We ran GGA-PBEsol on LiAu5 in P2/m, No. 10 and found that its E_form is -0.24 eV/atom. We ran r²SCAN on CaSn2Te3 in Immm, No. 71 and found that its E_form is -0.79 eV/atom. When Cs3MoO3F3 in R3, No. 146 is calculated with r²SCAN, the E_form is -2.69 eV/atom. We ran optB86b-vdW on Ir3P2 in P-4m2, No. 115 (remark: doubtful: it includes the strain energy of another functional's geometry) and found that its E_form is -0.27 eV/atom. We ran RPA@r2SCAN on InGaS3 in R3m, No. 160 and found that its E_form is -0.75 eV/atom. When HfWSe4 in P2/m, No. 10 is calculated with HSE (remark: doubtful: it includes the strain energy of another functional's geometry), the E_form is -0.80 eV/atom. We ran HSE on NiPt5Zn4 in P4/mmm, No. 123 (remark: doubtful) and found that its E_form is -0.65 eV/atom. We ran SOGGA11 on Au2Ag3 in R-3m, No. 166 (remark: doubtful: it includes the strain energy of another functional's geometry) and found that its E_form is -0.03 eV/atom.